Calculated properties

With WC, we obtain for TaTi3Ru2Rh2Co4Al4 (space group Fmm2, #42) a density of electronic states g(E) within roughly 0.4 eV on either side of the Fermi level of 0.672 states/eV per atom.

Calculations on a (0001) slab of RuIr2Co2 (~10 Å thick, indexed on the ordered crystal's axes, outermost Ir replaced by Cu) with LDA yield a magnetic moment per atom of 0.41 Bohr magnetons per atom.

Calculations on TaTi2Mo5 (space group Fmmm, #69) with r²SCAN yield a lattice parameter along the a axis of 6.322 angstrom, a unit-cell edge length b of 6.316 angstrom, a lattice constant c of 12.73 angstrom, a crystal density of 9.886 g/cm³, an average nearest-neighbor distance ⟨dNN⟩ of 2.736 angstrom and an average nearest-neighbor distance around Ti (CN = 8) of 2.750 angstrom.

With MS0, we obtain for a Pt dopant on an Ir site in IrGe4 (space group P3_121, #152) (sublattice concentration 1/6) a density of electronic states g(E) within roughly 0.4 eV on either side of the Fermi level of 0.215 states/eV per atom.